First-principles data

Crystal & Case & Functional & Remark & Result \\
\hline
α-cristobalite SiO2(101) with 4.9 single silanols per nm² & etch step (*O)3Si(CH3) + H2O(g) → (*O)2Si(CH3)(OH) + *OH (H2O breaking the Si-O back bond), 1.63 nm² cell & RPBE//r2SCAN+rVV10 & not checked against measurements & energy of adsorption before reaction (negative = favourable) -0.38 eV \\
F-terminated Si(100)-(2×1) (one F per dimer atom) & etch step (*Si)2(*SiF)SiF + NF3(g) → (*Si)(*SiF)SiF2 + *Si(NF2) (NF3 breaking the Si-Si back bond), 1.18 nm² cell & r2SCAN+rVV10 & not checked against measurements & energy of adsorption before reaction (negative = favourable) -0.28 eV; ΔE_rxn (separated reactants → product, best site found) -2.42 eV \\
clean (10-10) surface of InN & reaction GeH4(g) → GeH3* + H* (dissociative adsorption; GeH3 goes to the N atom and H to the In atom) at two top atoms that face each other across a trough (bare In and bare N), 1.61 nm² cell & rev-vdW-DF2//r2SCAN+rVV10 & not checked against measurements & ΔE_ads before reaction (negative if bound) -0.37 eV; energy of reaction, from isolated reactants to product -1.28 eV \\
clean Ge(001)-2×1 & reaction H2Se(g) → SeH* + H* (dissociative adsorption) at the two atoms of one dimer (bare Ge and bare Ge), 2.56 nm² cell & HSE06-D3(BJ)//r2SCAN+rVV10 & not checked against measurements & ΔE_ads before reaction (negative if bound) -0.95 eV; energy of reaction, from isolated reactants to product -1.98 eV \\